We ran PBEsol on HSE06 geometries on Ti-site Sn (Sn_Ti) in anatase titanium(IV) oxide in I4_1/amd, #141 (charge +1, spin 1/2, about C2v symmetry, nucleus: Ti with 6 O at 1.81 to 2.13 Å, 2.13 Å from the atom with the most spin, mean of 2 alike) and found that its isotropic hyperfine parameter a for ⁴⁷Ti is 2.33 MHz, its dipolar hyperfine constant T for ⁴⁷Ti (A∥ = a_iso + 2T) is -0.09 MHz, its CQ(⁴⁷Ti) is 24.5 MHz and its local spin population from Voronoi analysis is -0.018 electrons.
We ran DD-PBE0 on HSE06 geometries on a Ti–H defect pair (Ti_Si–H_i) in beta-trisilicon tetranitride (charge -2, spin 1/2, about Cs symmetry, nucleus: Ti with 1 H at 1.78 Å and 4 N at 1.93 to 2.07 Å, part of the defect and with the most spin) (remark: transition-metal guests' couplings missed their lab check; much of the isotropic part may be the PAW potential's error; the orbital term is left out, and may be large) and found that its isotropic hyperfine parameter a for ⁴⁷Ti is 38.6 MHz.